Computed values

formula	system	functional	remark	energy of the heaped or upright form less the flat-lying form [eV]
5-atom tantalum nucleus on α-cristobalite SiO2(101) bearing 4.9 single (non-geminal) silanols per nm²	before reaction with the surface	r2SCAN+rVV10	this method missed its lab check; may include a change of the surface itself; rests on an intact structure that is metastable against reacting with the surface; the program warned about an electronic state; the flat form may be barely stable, or a saddle; the flat form isn't level	-3.04
Cu_3 on TiN(111) with the next N plane completely substituted by O	before reaction with the surface	RPBE	the same calculation in r2SCAN+rVV10 missed its lab check; an idealized termination	-0.47